DFT results

SiI on the silicon-terminated IrSi(011) surface, Miller index referred to axes b < a < c
functional: RPBE//rev-vdW-DF2
remark: the same calculation in rev-vdW-DF2 missed its lab check; an adsorbate has partly split; some starts fell apart, so it may be short-lived
formation energy E_f with respect to gaseous SiH4, HI and H2: -1.29 eV

the Mo adatom on bcc Mo(110), in a larger cell of 126 sites, ideal cut
functional: RPBE
remark: not checked against measurements
formation energy with respect to the bulk: 0.99 eV